DFT results

[r²SCAN+rVV10] Ba2SrIn2Bi4 (C2/m): ratio of absorption cross-section to particle volume for a small sphere suspended in water at wavelengths of 400 to 700 nm = 11 μm²/μm³, ratio of absorption cross-section to particle volume for a small sphere suspended in water at wavelengths of 700 to 1350 nm = 6.0 μm²/μm³
[HSE06] Rb2RuO4 (Pnma): magnitude of the largest Ru magnetic moment within atomic spheres = 0.82 μ_B, magnitude of the largest O magnetic moment within atomic spheres = 0.18 μ_B
[r²SCAN+rVV10] KLiUSe3 (P2_1/m): Se 4p-band center vs. E_F (occupied states) = -2.73 eV
[r²SCAN shifted to the HSE06 gap] RhAsS (P213): refractive index extrapolated to infinite wavelength = 3.88, ε_inf = 15.1, RI at 589 nm = 4.87, photon energy at which the direct absorption coefficient reaches 1 μm⁻¹ = 2.25 eV, calculated E_onset − E_g = 0.33 eV, photon energy at which the direct absorption coefficient reaches 10 μm⁻¹ = 2.42 eV
[r²SCAN+rVV10] BiAs3 (R-3m): resistivity × MFP, worst axis = 74.0 ×10⁻¹⁶ Ω m²
[r²SCAN] Hf6WSb2 (P-62m): resistivity × MFP, worst axis = 46.7 ×10⁻¹⁶ Ω m²
[r²SCAN+rVV10] BaAgSe2 (P4/nmm): L* = 45, CIELAB a* (+ red, − green) = 12, colour coordinate b* = -10, metric chroma C*_ab = 16
[HSE06] Li3Ag3CuF8 (C2/m): magnitude of the largest Cu magnetic moment within atomic spheres = 0.82 μ_B
[r²SCAN+U] TbBiNi2O6 (R3): effective mass of electrons = 0.53 m0
[r²SCAN] La4Ag3Au2 (P-3m1): real relative permittivity (n² − k²) at 633 nm = -11, ε″(633 nm) = 16
[r²SCAN] ZrMn6Al6 (Imm2): resistivity × MFP, worst axis = 51.0 ×10⁻¹⁶ Ω m²
[r²SCAN] Sc5Rh4Pt (P4/mmm): number of electrons in occupied 3d states per Sc atom = 1.8, Sc 3d-band center vs. E_F (occupied states) = -2.88 eV, number of electrons in occupied 4d states per Rh atom = 8.4, Rh 4d-band center vs. E_F (occupied states) = -3.01 eV, number of electrons in occupied 5d states per Pt atom = 9.0, Pt 5d-band center vs. E_F (occupied states) = -4.08 eV
[r²SCAN] Ta11Al4 (P2/m): Fermi-level DOS including spin-orbit effects = 0.67 per eV per atom, cohesion energy calculated with SO coupling = 6.69 eV per atom
[r²SCAN+rVV10] KCuAuBr6 (P1): electron effective mass at 18° from [10−1] = 2.7 m0, electron effective mass at 28° from [111] = 5.0 m0
[r²SCAN] Ti3Si (Pm-3m): reflectance at a wavelength of 450 nm = 52 %, reflectance at a wavelength of 550 nm = 55 %, reflectance at a wavelength of 633 nm = 50 %, reflectance at a wavelength of 650 nm = 49 %
[HSE06] Li2Cu2NpSe4 (C2/m): calculated minimum direct band gap = 1.40 eV
[r²SCAN+rVV10] C12H20Ge2O2 (P2_1/c): number of electrons in occupied 4s states per Ge atom = 1.0, normalized first moment of the occupied Ge 4s projected density of states about the VBM = -8.33 eV, number of electrons in occupied 4p states per Ge atom = 1.9, normalized first moment of the occupied Ge 4p projected density of states about the VBM = -3.28 eV, number of electrons in occupied 1s states per H atom = 0.7, normalized first moment of the occupied H 1s projected density of states about the VBM = -5.49 eV
[r²SCAN] Sc2CrAl3 (R-3m): mean atomic volume = 18 Å³/atom
[r²SCAN+rVV10] Rb2CuSbCl6 (Fm-3m): mean atomic volume = 27 Å³/atom
[r²SCAN] V2CrNi (P4/mmm): magnetic polarization J = 0.41 T, spin polarization at E_F = 42 %
[r²SCAN+rVV10] C15H11NO3S (P-1): formation energy relative to the convex hull = 243 meV per atom, atomisation energy per atom = 5.23 eV per atom, density ρ = 1.48 g/cc
[r²SCAN] ordered Hf0.8Ti0.2N (I4/m): Hf 5d PDOS at E_F (states/eV/Hf atom) = 0.36, Ti 3d PDOS at E_F (states/eV/Ti atom) = 1.03, N 2p PDOS at E_F (states/eV/N atom) = 0.090
[r²SCAN] YMgAgAl (F-43m): real relative permittivity (n² − k²) at 633 nm = -1.5, ε″(633 nm) = 14
[r²SCAN] Hf2Pt2Sn (P4/mbm): free-carrier plasma frequency = 4.37 eV, rms band velocity at the Fermi level = 6.18 ×10⁵ m/s, product of resistivity and mean free path = 16.8 ×10⁻¹⁶ Ω m², ω_p,min = 3.27 eV, maximum plasma frequency = 5.99 eV, figure of merit ρλ along the optimal transport axis = 9.35 ×10⁻¹⁶ Ω m²